Task: estimate the DFT (PBE) result for Sr2RuNbO6 [P4/mmm].
Answer: average volume per atom 13 Å3/atom

Q: What does r2SCAN meta-GGA give for a freestanding sheet of GeBiSbTe4 (remark: doubtful)?
A: The ionisation energy is 4.7 eV.

Q: What does DFT (PBE) give for MgGeSn2N4 [C2] ([001]–[010] shear strain: +3%)?
A: The mean nearest-neighbour (NN) spacing is 2.043 Å, the d_min(Ge–first shell) is 1.904 Å and the longest Ge bond length in the first coordination shell is 2.216 Å.

Q: What does PBE+D4 give for Al6P2AsSb3 [Pmm2]?
A: The harmonic mean of the directional hole effective masses is 0.245 mₑ.

Q: What does HSE06 hybrid DFT give for a sheet of HfSSe?
A: The calculated E_g is 1.5 eV.

Task: estimate the DFT (PBEsol) result for WZrC2 [R-3m].
Answer: calculated E_g 0.0 eV

Q: What does DFT-LDA give for AgSb2Au [Cmmm]?
A: The N(E) within ~0.2 eV of E_F is 0.388 states/eV per atom and the mean magnitude of the group velocity on the Fermi surface is 12.14 10⁵ m/s.

Task: estimate the MACE-MPA-0+D3(BJ) (machine-learned potential) result for ZrPtS4 [P2/m] (+1.2% uniaxial strain along [010]).
Answer: energy relative to the unstrained structure 1.263 meV per atom and σ (uniaxial, tension positive) 1.676 GPa

Task: estimate the PBE+D3(BJ) result for TiMoS4 [P-6m2] (on the lattice of MoWS4) (remark: doubtful).
Answer: N(E) within ~0.2 eV of E_F 0.153 states/eV per atom

Task: estimate the r2SCAN meta-GGA result for ZnCdCu2F8 [Cccm].
Answer: largest on-site spin moment 0.769 Bohr magnetons

Q: What does DFT-LDA give for CrBr2 [C2/m] (pressurized to 6 GPa) (remark: not the ground state; doubtful)?
A: The frequency of the lowest Γ-point optical mode (negative values denote imaginary frequencies) is 95.06 cm⁻¹.

Q: What does r2SCAN meta-GGA give for Ag2ClF [P4/mmm]?
A: The harmonic mean of the directional hole effective masses is 0.641 mₑ.

Q: What does DFT (PBE) give for In3Ga2P5 [I-4m2] (+1.2% strain applied along the [100] axis)?
A: The average electron effective mass is 0.06 mₑ.

Task: estimate the DFT (PBEsol) result for zinc-blende GaP [F-43m].
Answer: calculated minimum vertical band gap 1.510 eV
In the lab, it shows a smallest direct gap of 2.8 eV (zincblende, Γ15v to Γ1c).

Task: estimate the DFT (PBE) result for Ir2NiAgAl4 [Cmmm].
Answer: N(E) within ~0.2 eV of E_F 0.323 states/eV per atom

Q: What does DFT (PBE) give for Sn2GeSiO8 [Pmmm]?
A: The harmonic mean of the directional hole effective masses is 1.645 mₑ, the G_H is 98.11 GPa, the isotropic Young's modulus in the Voigt–Reuss–Hill (VRH) scheme is 252.1 GPa, the ν_VRH is 0.285 and the polycrystalline longitudinal sound velocity is 7.403 km s⁻¹.